Computed values

Task: estimate the r²SCAN+rVV10+SOC result for KBaSrLa3Ca6 (I4mm).
Answer: formation energy 0.13 eV/atom

Task: estimate the r²SCAN+D3(BJ) result for Ag2N2C2SO (Pm, No. 6).
Answer: formation energy -0.02 eV/atom

Q: What does PBEsol give for HgBe2S2Se (R3m, No. 160)?
A: The formation energy is -0.59 eV/atom.

Q: What does MS2 give for Hf3MoSe5Te3 (P3m1) (remark: doubtful: it includes the strain energy of another functional's geometry)?
A: The formation energy is -0.92 eV/atom.